Simulation summary

r2SCAN+rVV10 gives a Pt atom (bonded to 4 P) of gaseous tetrakis(trifluorophosphine)platinum (Pt(PF3)4) (isolated molecule) a bond distance R(Pt–P) of 2.22 Å.
RPBE//PBE0-D3(BJ) predicts that the gas-phase reaction CH2F2 → CH2F + F (remark: not checked against measurements) has a molar reaction enthalpy at 298 K of 475.5 kJ/mol.
r2SCAN gives B on C's site next to B on C's site in 3C-SiC (F-43m) (in its lowest form at each charge) (remark: not checked against measurements) a relaxation volume ΔV_rel of the -1 charge state, Fermi energy at the valence band edge of 9.8 Å^3, a relaxation volume of the defect with charge -1, electron chemical potential at the CBM of 10.3 Å^3, a biaxial strain coefficient of the defect formation energy ((001) plane, tensile positive), lowest value over all orientations, charge state -1, Fermi energy at the valence-band edge of -220 meV/%, a maximum dE_f/dε over defect orientations for biaxial tensile strain in the (001) plane, q = -1, EF at the VBM of -125 meV/%, a dE_f/dε for uniaxial stress ∥ [110] (ε > 0 in tension, q = -1, EF = E_VBM, min. over orientations) of -122 meV/% and a maximum strain derivative of the defect formation energy over orientations, uniaxial tension along [110], charge state -1, Fermi level at the VBM of -11 meV/%.
HSE06 on r2SCAN geometries gives an In atom (bonded to 5 O; 2.88 Å from the defect) at interstitial H (charge +1; as a hydroxyl; nearest metals Zn at 2.4 Å, In at 2.7 Å, In at 2.9 Å, In at 2.9 Å and In at 2.9 Å) in amorphous In-Ga-Zn oxide (In:Ga:Zn = 5:1:3) (remark: such values missed their lab check, which had only other elements; a learned potential made the glass; includes a lasting rearrangement of the glass) a C_Q (e²qQ/h) of ¹¹⁵In of -310 MHz.
rev-vdW-DF2 with HSE06 band edges gives Y on Mo's site in 2H-MoSe2 (P63/mmc) (with the pure elements as reservoirs) (remark: not checked against measurements) an E_form (EF at midgap) of -0.08 eV and a favoured charge state with the Fermi energy at the middle of the band gap of -2 e.
r2SCAN+rVV10 gives a 5-layer stack of GaS in AbbA CaaC AbbA CaaC AbbA stacking (sites lettered from the bottom, anions in capitals) (remark: not checked against measurements) a per-interface interlayer cohesive energy of 15.60 meV Å⁻², an electrostatic potential offset between vacuum plateaus (top minus bottom) of 0.0 mV and an out-of-plane dipole moment per unit area P_2D (positive upward) of 0.000 pC/m.
one-shot HSE06 on r2SCAN+rVV10 orbitals and geometries gives a free-standing wurtzite (P6_3mc) ZnO(11-20) slab with 10 cation layers (at +2% biaxial strain, bare) (remark: not checked against measurements; the k-mesh can miss a band edge) a bulk-referenced electron affinity (average of the two surfaces) of 4.83 eV.
DD-PBE0 on HSE06 geometries predicts that a substitutional titanium impurity at the silicon site (Ti_Si) in β-Si3N4 (charge -1, spin 1/2, about Cs symmetry, nucleus: Ti with 4 N at 1.93 to 1.99 Å, part of the defect and with the most spin) (remark: transition-metal guests' couplings missed their lab check; much of the isotropic part may be the PAW potential's error; the orbital term is left out, and may be large) has an isotropic HFCC of titanium-47 of 34.1 MHz.
optB88-vdW//rev-vdW-DF2 gives CH3C(CH2)(CH3)N ligand transfer from adsorbed Mo(CH3C(CH2)(CH3)N)((CH3)3CN) to the Mo(110) surface leaving adsorbed Mo((CH3)3CN) (remark: this method puts whole depositions too far uphill; a ligand is bound by another atom than usual; a bond is so stretched that an adsorbate may be little more than its pieces) a surface reaction energy ΔE, each adsorbate in its own cell of 0.07 eV.
r2SCAN predicts that an O atom (bonded to 2 In and 2 Ga; 3.37 Å from the defect) at an O vacancy (charge +2; the missing O was bonded to 2 In, 1 Ga and 1 Zn; nearest metals In at 2.3 Å, Zn at 2.4 Å, In at 2.5 Å, Ga at 2.8 Å and Zn at 3.3 Å) in amorphous InGaZnO4 (remark: such values missed their lab check; a learned potential made the glass) has a C_Q(¹⁷O) of -2.32 MHz and an EFG tensor asymmetry of 0.65.
CCSD(T)//ωB97X-D3(BJ) gives the gas-phase dissociative ionization e⁻ + InMe2(nPr) → InMe2 + nPr⁺ (rearranged) + 2 e⁻ (remark: not checked against measurements) a thermochemical threshold at 0 K of 9.86 eV.
LAK on r2SCAN geometries predicts that an O atom (bonded to 1 In and 2 Ga; 2.86 Å from the defect) at an O vacancy holding one H (charge +1; as H on metal; the missing O was bonded to 1 In, 1 Ga and 2 Zn; nearest metals Zn at 2.0 Å, Zn at 2.0 Å, In at 2.5 Å, Ga at 2.9 Å and Ga at 3.2 Å) in non-crystalline In–Ga–Zn oxide with [In]:[Ga]:[Zn] = 3:1:2 (remark: such values missed their lab check; a learned potential made the glass) has a C_Q(¹⁷O) of 4.69 MHz.
r2SCAN+rVV10 predicts that the band of the Hf-Cl stretch of Cl bonded to Hf (one mode per cell) at the reacting site after the step (O)2HfCl2* + H2O → (O)2HfCl(OH)* + HCl (earlier: HfCl4 binds at O-H and loses Cl as HCl, then the grafted group loses Cl as HCl to another O-H) on HfO2(-111) (monoclinic, hydroxylated, terminal OH 2.3/nm², bridging OH 2.3/nm²) (1.3 nm² cell) (remark: not checked against measurements; the product may have lower forms; less sure, as it couples to atoms that were held) has a surface-normal component of the infrared intensity per cell of 22 km/mol.
r2SCAN+rVV10 on rev-vdW-DF2 geometries gives an ordered monolayer of the carboxylic acid C13H10O2 (R-COOH → RCOO* + H*, R = biphenyl-4-yl, H* on a surface anion) on bare monoclinic WO3(001) (3.69 molecules per nm², 2 per cell) (remark: not checked against measurements; protons moved, so the layer isn't quite the equation's product) a ΔE_rxn per molecule (vs uncoated surface + gas, negative if favourable) of -2.03 eV.
CCSD(T)//ωB97X-D3(BJ) predicts that the gas-phase DEA reaction CBr2I + e⁻ → CBr2⁻ + I (remark: not checked against measurements) has a thermochemical threshold at 0 K of -0.28 eV.
r2SCAN+rVV10 gives charge-compensated Ca-doped tetragonal HfO2 (P42/nmc) with Ca on 3.12% of cation sites and vacancies on 1.56% of O sites (clamped to the polar phase's (111) plane at +1% biaxial strain, in its own lowest orientation, one quasi-random Hf31CaO63 cell) (remark: the tetragonal cell is distorted, and is tetragonal only on average) a mean Ca charge state from Bader partitioning, positive for electron loss of 1.58 e, a mean Hf charge state from Bader partitioning, positive for electron loss of 2.73 e and a mean O charge state from Bader partitioning, positive for electron loss of -1.37 e.
r2SCAN predicts that a vacancy of O in rutile TiO2 (P42/mnm) (charge +2) has an average partial charge from Bader analysis of 3 oxygen atoms 4.0 Å away from the defect center of -1.12 e.
r2SCAN-D4/SMD//B3LYP-D4 with no outer waters gives the aqueous conversion of [Zr(C2O4)(H2O)6]²⁺ (dodecahedral, singlet, ligand bound by 2 carboxyl O) to [Zr(C2O4)(H2O)5]²⁺ (capped trigonal prismatic, singlet, ligand bound by 2 carboxyl O) (balanced by liquid water; ligand, in any protonation state: oxalate) (remark: not checked against measurements) a ΔG⦵ at 25 °C of 14.4 kJ/mol.
HSE06 gives a Ga dangling bond (backed by two As and one O) with added Cl near the interface of Al2O3 on cation-terminated In0.5Ga0.5As(001) (0.4 Å into the In0.5Ga0.5As from interface 1, the upper cation-terminated (001) face of In0.5Ga0.5As against Al2O3) (remark: one site in one model) a net spin polarization N↑ − N↓ in charge state 0 of 0.00 μB, a shortest bond length of the Cl atom, to Ga, charge state 0 of 2.259 Å and an IAO charge of the Cl atom, charge state 0 of -0.26 e.
ωB97M-V/SMD//B3LYP-D4 predicts that aqueous-phase scission of the gallium–phosphorus bond in Ga(OH)2(H2O)-PH2 (a molecular model for GaP) by HF (6 further explicit waters, etchant at 1 mol/L, a path on which the metal first binds the new group) (remark: this method missed its lab check; includes the metal's uptake of water; the metal may hold too few waters) has a relative electronic energy of the pre-reactive complex (separated reactants set to zero) of -96.8 kJ/mol, a ΔE_elec of TS1 (Ga-F formation) vs. separated reactants of -65.2 kJ/mol, an electronic energy change from the separated reactants to the first intermediate (metal bearing a new group other than water, bond still intact) of -108.0 kJ/mol, a ΔE_elec of transition state TS2 (2-fold H transfer) vs. separated reactants of -27.7 kJ/mol, an electronic energy of the second reaction intermediate referenced to the free reactants (before bond cleavage, metal bearing a new non-water ligand) of -89.3 kJ/mol and an electronic energy of the gallium–phosphorus bond cleavage transition state (TS3) referenced to the infinitely separated reactants of -90.1 kJ/mol.
B3LYP-D4/C-PCM predicts that Zr-O bond breaking by HF(aq) plus H3O⁺(aq) in ZrO2 modeled as a Zr(OH)2F-OZr(OH)3 cluster (3 further explicit waters, etchant at 1 mol/L, its parts already together, a path on which the metal first binds the new group) (remark: this method missed its lab check; the metal has fewer neighbors than in many solids, so may react far more easily than its film; the metal may hold too few waters; ωB97M-V's barriers on metals are below measured ones; forms with a further bridge, which can be much lower, were left out) has a ΔG at 25 °C from the lower to the upper of the two points defining the ωB97M-V barrier of 53.7 kJ/mol.
PBE0-D3(BJ)//ωB97X-D3(BJ) predicts that the gas-phase ion-pair formation e⁻ + AlH2(OSiMe3) → AlH2⁺ + OSiMe3⁻ + e⁻ (remark: not checked against measurements) has a thermochemical threshold at 0 K of 9.99 eV.
RPBE gives the silicon self-interstitial (Si_i) in orthorhombic IrSi (Pnma) (remark: the same calculation in r2SCAN missed its lab check on diffusion in compounds; the perfect crystal would probably distort at 0 K; a lower path may exist; the crystal distorts easily, so it may depend on the cell) a migration energy along a of 1.13 eV.
r2SCAN-D4//ωB97X-D3(BJ) gives the appearance of F⁺ from gaseous SiHFBr under electron impact (co-products: SiHBr + 2 e⁻) (remark: not checked against measurements) a thermochemical threshold at 0 K of 22.87 eV.
HSE06 predicts that the F-for-O substitution in amorphous Ga-Zn oxide with 5 Ga to every 1 Zn (at an O site originally bonded to Ga at 1.83 Å, Ga at 1.86 Å, Ga at 1.93 Å, Fermi level at the conduction band minimum, against ½F2 and ½O2) (remark: a learned potential made the glass; not checked against measurements; one site in one model; the ion has left its site, so it's more like an interstitial near a neutral vacancy) has a ΔEf (charge -1) of 0.97 eV.
r2SCAN+rVV10 gives the reaction GeH4(g) → GeH3* + H* (dissociative adsorption) at neighbouring atoms of two dimers in one row (bare Si and bare Si) on Si(001)-(2×1):H surface, apart from the reacting sites (2.36 nm² cell) (remark: the saddle may be that of another motion) a TS distance between the Ge and Si atoms that become bonded of 3.44 Å, a TS distance between the H and Si atoms that become bonded of 1.78 Å, a R(Ge-H) in the transition-state geometry, bond broken of 1.68 Å and a lower bound on ν‡ (imaginary mode, absolute value) of 44 cm⁻¹.
r2SCAN-D4//ωB97X-D3(BJ) gives the gas-phase conversion of WCl5 to W(CH3O)Cl4 via protonolysis by CH3OH with release of HCl (remark: the same calculation in ωB97M-V missed its lab check on transition metals' reaction enthalpies; strong spin-orbit coupling is left out) a ΔH of reaction at 298 K of -42.3 kJ/mol.
ωB97M-V//ωB97X-D3(BJ) gives gaseous Zn(C2H4)(C2H5) a ground-state spin multiplicity of 2.
r2SCAN molecular dynamics predicts that one impact of a neutral 25 eV F atom on bare Ru(0001) slab (incident along the normal, aimed at a point 0.1 Å from the highest Ru atom, on a line that passes 0.10 Å from Ru at the top and 1.48 Å from Ru 2.0 Å below the top, slab at 0 K, depths below the host's highest atom, negative above it) (remark: one trajectory, not a mean) has a potential energy change at 0.5 fs of -2.01 eV, a potential energy change at 4.3 fs of -3.41 eV, a potential energy change at 8 fs of -3.22 eV, a potential energy change at 12.4 fs of 20.88 eV, a potential energy change at 14.6 fs of 8.28 eV and a potential energy change at 20.1 fs of -2.37 eV.
ωB97X-D3(BJ) predicts that gaseous TeF⁺ (triplet, cation of: tellurium monofluoride) has a tellurium–fluorine distance of 1.833 Å.
rev-vdW-DF2 with spin-orbit coupling predicts that MoS2 (3 ML, layer sequence AbA BcB CbC) (sites lettered from the bottom, anions in capitals) (remark: not checked against measurements) has a computed band gap of 1.05 eV.
r2SCAN gives an O vacancy (charge +1; the missing O was bonded to 1 In and 2 Ga; nearest metals Ga at 1.8 Å, Ga at 2.0 Å, In at 3.1 Å, Ga at 3.2 Å and Zn at 3.3 Å) in non-crystalline In–Ga–Zn oxide with [In]:[Ga]:[Zn] = 1:4:1 (remark: not checked against measurements; a learned potential made the glass; this form is never the stable one in HSE06) an rms width of the whole ESR spectrum from In, Ga and H hyperfine coupling of 110.7 mT, a standard deviation σ of the entire In, Ga and H hyperfine pattern in ESR after removing the nucleus with the largest contribution of 9.1 mT and a spin PR (fraction of the ~170-atom supercell) of 0.028.